PBE+D3(BJ) run on tetradymite-type Sb₂SeTe₂ (#166), +1.5% uniaxial strain along [11-20] finished: strain energy per atom = 1.171 meV atom⁻¹, uniaxial stress (tension positive) = 0.849 GPa
PBE+D4 run on wurtzite AlSb (P63mc), +2.4% biaxial strain in the (0001) plane finished: strain energy per atom = 12.27 meV atom⁻¹, ⟨σ∥⟩ (tension positive) = 2.702 GPa
PET-OMat-S (machine-learned potential) run on gamma-P3N5 (Imm2), +2.4% biaxial strain in the (001) plane, other dimensions held finished: strain energy per atom = 18.61 meV atom⁻¹, ⟨σ∥⟩ (tension positive) = 12.04 GPa
GFN1-xTB (tight binding) run on W₂Mo₂S₇Te (#156), +2.25% biaxial strain in the (0001) plane, other dimensions held finished: strain energy per atom = 11.41 meV atom⁻¹, ⟨σ∥⟩ (tension positive) = 4.445 GPa
SevenNet-l3i5 (machine-learned potential) run on CePbAl₂O₆ (#155), -2.4% biaxial strain in the (0001) plane finished: strain energy per atom = 16.36 meV atom⁻¹, ⟨σ∥⟩ (tension positive) = -10.15 GPa
GFN1-xTB (tight binding) run on Ga₄Al₂P₅As (#8), -2% biaxial strain in the (001) plane finished: strain energy per atom = 6.935 meV atom⁻¹, ⟨σ∥⟩ (tension positive) = -2.606 GPa
PET-OMat-S (machine-learned potential) run on Fe₄SbAs (#99), -2.4% biaxial strain in the (110) plane finished: strain energy per atom = 10.10 meV atom⁻¹, ⟨σ∥⟩ (tension positive) = -4.645 GPa
r²SCAN run on TaP (I41md), +3.38% shear strain between [100] and [001] finished: strain energy per atom = 6.279 meV atom⁻¹, shear stress σs = 3.898 GPa
r²SCAN run on alpha-LiGaO₂, -1.2% uniaxial strain along [11-20] finished: strain energy per atom = 1.277 meV atom⁻¹, uniaxial stress (tension positive) = -3.959 GPa
PBE run on Al3AsSb2 (P3m1), -1.5% uniaxial strain along [11-20] finished: strain energy per atom = 1.697 meV atom⁻¹, uniaxial stress (tension positive) = -1.286 GPa
GFN1-xTB (tight binding) run on Pb₄SnSeTe₄ (#44), -1.2% uniaxial strain along [001] finished: strain energy per atom = 0.679 meV atom⁻¹, uniaxial stress (tension positive) = -0.628 GPa
MACE-MPA-0 (machine-learned potential) run on GePb₃C₃Sn (#6), -1% biaxial strain in the (100) plane finished: strain energy per atom = 1.917 meV atom⁻¹, ⟨σ∥⟩ (tension positive) = -1.463 GPa
LDA run on B1 GaN, -4.5% biaxial strain in the (001) plane, other dimensions held finished: strain energy per atom = 77.82 meV atom⁻¹, ⟨σ∥⟩ (tension positive) = -34.16 GPa
PET-OMat-S (machine-learned potential) run on TaNbC (#10), -1% biaxial strain in the (001) plane finished: strain energy per atom = 3.868 meV atom⁻¹, ⟨σ∥⟩ (tension positive) = -4.410 GPa
PET-OMat-S (machine-learned potential) run on Cd₄HgTe₅ (#160), +1.6% biaxial strain in the (0001) plane finished: strain energy per atom = 3.836 meV atom⁻¹, ⟨σ∥⟩ (tension positive) = 1.040 GPa
PBEsol run on marcasite RuP₂, +3% uniaxial strain along [100] finished: strain energy per atom = 12.61 meV atom⁻¹, uniaxial stress (tension positive) = 9.665 GPa
GFN1-xTB (tight binding) run on AlB₅N₆ (#189), +1.5% biaxial strain in the (0001) plane finished: strain energy per atom = 12.13 meV atom⁻¹, ⟨σ∥⟩ (tension positive) = 12.09 GPa
PBEsol run on Pb₂ZrGeO₆ (#38), -2.4% biaxial strain in the (100) plane finished: strain energy per atom = 7.310 meV atom⁻¹, ⟨σ∥⟩ (tension positive) = -3.503 GPa
GFN1-xTB (tight binding) run on SiGe (#51), +2.4% uniaxial strain along [001] finished: strain energy per atom = 3.227 meV atom⁻¹, uniaxial stress (tension positive) = 1.904 GPa
PBE run on 3C-SiC (#216), -1% uniaxial strain along [001] finished: strain energy per atom = 1.065 meV atom⁻¹, uniaxial stress (tension positive) = -3.130 GPa
PET-OMat-S (machine-learned potential) run on MnFeNi₆ (#123), -0.8% biaxial strain in the (001) plane finished: strain energy per atom = 1.058 meV atom⁻¹, ⟨σ∥⟩ (tension positive) = -1.926 GPa
PBEsol run on In₂PAs (#216), -1.6% biaxial strain in the (001) plane finished: strain energy per atom = 3.964 meV atom⁻¹, ⟨σ∥⟩ (tension positive) = -1.384 GPa
PET-OMat-S (machine-learned potential) run on CdZnS₂ (#156), +3% biaxial strain in the (0001) plane finished: strain energy per atom = 13.09 meV atom⁻¹, ⟨σ∥⟩ (tension positive) = 2.911 GPa
PBE run on CoNi₃Si₈ (#221), +1% biaxial strain in the (001) plane, other dimensions held finished: strain energy per atom = 2.713 meV atom⁻¹, ⟨σ∥⟩ (tension positive) = 3.284 GPa
MACE-MPA-0 (machine-learned potential) run on alpha-Sn (#227), +1% biaxial strain in the (001) plane finished: strain energy per atom = 0.905 meV atom⁻¹, ⟨σ∥⟩ (tension positive) = 0.400 GPa
PBE run on orthorhombic ZnGeN₂ (#33), -1.2% biaxial strain in the (001) plane finished: strain energy per atom = 4.107 meV atom⁻¹, ⟨σ∥⟩ (tension positive) = -4.638 GPa
SevenNet-0 (machine-learned potential) run on NiSnO₂Cl₂, atomically thin sheet, +1.5% uniaxial strain along a shortest lattice vector, other dimensions held finished: strain energy per atom = 1.402 meV atom⁻¹, σ2D (uniaxial, tensile positive) = 1.317 N/m
PBE+D3(BJ) run on Ga₄TeSe₂S (#156), -3.6% biaxial strain in the (0001) plane, other dimensions held finished: strain energy per atom = 24.89 meV atom⁻¹, ⟨σ∥⟩ (tension positive) = -4.811 GPa
PET-OMat-S (machine-learned potential) run on zinc-blende InSb (F-43m), -1% uniaxial strain along [001] finished: strain energy per atom = 0.246 meV atom⁻¹, uniaxial stress (tension positive) = -0.243 GPa
SevenNet-l3i5 (machine-learned potential) run on Cu₂GaAlO₄ (#164), +2.4% biaxial strain in the (0001) plane finished: strain energy per atom = 10.15 meV atom⁻¹, ⟨σ∥⟩ (tension positive) = 6.046 GPa
PBEsol run on InGa₃As₄ (#38), +4.5% biaxial strain in the (001) plane finished: strain energy per atom = 26.31 meV atom⁻¹, ⟨σ∥⟩ (tension positive) = 3.780 GPa
PET-OMat-S+D3(BJ) (machine-learned potential) run on Ba₄Zn₂AsPBi₂ (#8), +1.5% biaxial strain in the (001) plane finished: strain energy per atom = 2.799 meV atom⁻¹, ⟨σ∥⟩ (tension positive) = 0.895 GPa